First-principles data

According to r²SCAN+rVV10, monoclinic BeH₂Br₂ (space group No. 15) has a ΔHf of -0.7 eV/atom.
At the r²SCAN+U shifted to the HSE06 gap level, orthorhombic Sr₄CoTiO₈ (space group No. 65) shows a n∞ of 2.21, an electronic part of the relative permittivity (εel) of 4.90, a n(589 nm) of 2.38, an optical anisotropy Δn in the long-wavelength limit of 0.037, a refractive-index anisotropy at 589 nm of 0.027 and a direct optical absorption onset E_onset at 1 μm⁻¹ of 2.83 eV.